Task: estimate the harmonic transition-state theory on optB88-vdW//rev-vdW-DF2 result for the elementary step MoO2Cl2* → MoO2Cl* + Cl* on CH3-covered Mo(321) with 7.2 preadsorbed CH3 per nm² (slab area 1.11 × 10⁻¹⁴ cm² per cell) (remark: the same calculation in rev-vdW-DF2 missed its lab check on clean surfaces' barriers; the barrier may be too high, as the path starts above the reactants' lowest state; the layer rearranges into a higher form than its reference, and a lower one may exist; the search may have missed a lower arrangement of the layer; no saddle was found on the path; may be too fast, as any rise to the separated fragments isn't counted).
Answer: log10 of the reactive sticking coefficient at 300 °C, neglecting site blocking by the layer 0.0

Q: What does harmonic transition-state theory on RPBE//rev-vdW-DF2 give for the elementary step CH3CH2OH* → CH3CHOH* + H* on PF3-covered Rh(111) with 3.0 preadsorbed PF3 per nm² (slab area 1.01 × 10⁻¹⁴ cm² per cell) (remark: any barrier to entering the layer is left out)?
A: The log10 of the reactive sticking coefficient at 300 °C, neglecting site blocking by the layer is -11.1.

Task: estimate the harmonic transition-state theory on rev-vdW-DF2 result for the reaction CH3OH* → CH3O* + H* on Ru(0001) precovered with 5.9 CO per nm² (1.02 nm² cell) (remark: this method missed its lab check on clean surfaces' barriers; any barrier to entering the layer is left out).
Answer: log10 of the reactive sticking coefficient at 300 °C, neglecting site blocking by the layer -1.8

Task: estimate the harmonic transition-state theory on rev-vdW-DF2 result for the reaction MoF5* → MoF4* + F* on Si-terminated tetragonal MoSi2(112) precovered with 3.2 N(CH3)2 per nm² (slab area 1.24 × 10⁻¹⁴ cm² per cell) (remark: this method missed its lab check on clean surfaces' barriers; no saddle, as the path falls straight to the products; may be too fast, as any rise to the separated fragments isn't counted; further bonds break past the saddle).
Answer: log10 of the reactive sticking coefficient at 300 °C, neglecting site blocking by the layer 0.0

Q: What does harmonic transition-state theory on RPBE//rev-vdW-DF2 give for the reaction Ru(tmm)(CO)3* → Ru(CH2C(CH)CH2)(CO)3* + H* on Al-terminated RuAl(100) precovered with 14.9 Al per nm² (1.61 nm² cell, tmm: trimethylenemethane) (remark: the surface itself rearranges; the layer is metastable; a lower path, on which other bonds change too, may exist; may be too fast, as any rise to the separated fragments isn't counted)?
A: The log10 of the fraction of gas-phase collisions with the surface that lead to reaction at 300 °C is -13.7.

Q: What does harmonic transition-state theory on RPBE//rev-vdW-DF2 give for SiHCl3(a) → SiCl3(a) + H(a) on Si-terminated t-WSi2(112) predosed to a coverage of 14.5 F atoms/nm² (slab area 1.24 × 10⁻¹⁴ cm² per cell) (remark: the layer has a lower arrangement that the search missed; the surface itself rearranges; counts from the reactant's rearranged layer; may include a further rebuilding of the surface; the barrier may be too low, as DFT didn't follow the whole path; may be too fast, as any rise to the separated fragments isn't counted)?
A: The log10 of the reactive sticking coefficient at 300 °C, neglecting site blocking by the layer is -23.3.

Q: What does harmonic transition-state theory on RPBE//rev-vdW-DF2 give for the reaction SiH3N(CH3)2* → SiH2N(CH3)2* + H* on Ni-terminated δ-Ni2Si(100) (axes b < a < c) precovered with 2.9 PF3 per nm² (1.05 nm² cell) (remark: the layer rearranges into a higher form than its reference, and a lower one may exist; may be too fast, as any rise to the separated fragments isn't counted)?
A: The log10 of the reactive sticking coefficient at 300 °C, neglecting site blocking by the layer is -2.1.

Q: What does harmonic transition-state theory on r2SCAN+rVV10//rev-vdW-DF2 give for the reaction Co(Me-amd)2* → Co(Me-amd)* + Me-amd* on Co/Si-terminated CoSi(100) precovered with 14.1 Si per nm² (1.56 nm² cell, Me-amd: N,N'-dimethylacetamidinate) (remark: the same calculation in rev-vdW-DF2 missed its lab check on clean surfaces' barriers; the barrier may be far too high, as the path may not begin at the reactant's lowest pose; the surface itself rearranges; the energy of spin polarization is rev-vdW-DF2's; the saddle is mainly another motion than the bond's breaking; the slab's lower magnetic state isn't used; may be too fast, as any rise to the separated fragments isn't counted; may be bound too weakly, as this method favours another spin; DFT didn't follow the whole path)?
A: The log10 of the fraction of gas-phase collisions with the surface that lead to reaction at 300 °C is 0.0.

Task: estimate the harmonic transition-state theory on RPBE//rev-vdW-DF2 result for the reaction Al(CH3)3* → Al(CH3)2* + CH3* on Al/Ni-terminated NiAl(110) precovered with 1.2 dmap per nm² (1.64 nm² cell, dmap: 1-dimethylamino-2-propoxide) (remark: counts from the reactant's rearranged layer; the top may be too high, as its layer is in a higher form than the reactant's; the search may have missed a lower arrangement of the layer; may be too fast, as any rise to the separated fragments isn't counted).
Answer: log10 of the reactive sticking coefficient at 300 °C, neglecting site blocking by the layer -11.5

Task: estimate the harmonic transition-state theory on rev-vdW-DF2 result for the elementary step IrH(CO)4* → Ir(CO)4* + H* on NH-covered Ir(111) with 5.8 preadsorbed NH per nm² (slab area 1.03 × 10⁻¹⁴ cm² per cell) (remark: this method missed its lab check on clean surfaces' barriers; the layer rearranges into a higher form than its reference, and a lower one may exist; may be too fast, as any rise to the separated fragments isn't counted).
Answer: log10 of the reactive sticking coefficient at 300 °C, neglecting site blocking by the layer 0.0

Task: estimate the harmonic transition-state theory on optB88-vdW//rev-vdW-DF2 result for the reaction SiHCl3* → SiCl3* + H* on Ru/Si-terminated CsCl-type RuSi(110) precovered with 16.5 Ru per nm² (0.97 nm² cell) (remark: the same calculation in rev-vdW-DF2 missed its lab check on clean surfaces' barriers; the program warned about an electronic state; the saddle is mainly another motion than the bond's breaking; may be too fast, as any rise to the separated fragments isn't counted).
Answer: log10 of the fraction of gas-phase collisions with the surface that lead to reaction at 300 °C 0.0

Q: What does harmonic transition-state theory on optB88-vdW//rev-vdW-DF2 give for the elementary step MoF5* → MoF4* + F* on the F-precovered (14.8 per nm²) Si-terminated Mo3Si(110) surface (slab area 1.35 × 10⁻¹⁴ cm² per cell) (remark: the same calculation in rev-vdW-DF2 missed its lab check on clean surfaces' barriers; the layer has a lower arrangement that the search missed; the surface itself rearranges; the layer rearranges into a higher form than its reference, and a lower one may exist; may include a further rebuilding of the surface; only an estimate, as no saddle converged; may be too fast, as any rise to the separated fragments isn't counted)?
A: The log10 of the reactive sticking coefficient at 300 °C, neglecting site blocking by the layer is -12.6.